Calculated properties

Compound & Space group & Theory & B$_{0}$ [GPa] \\
\hline
NbRu$_{3}$B & Pm$\bar{3}$m, no. 221 & r²SCAN & 284 \\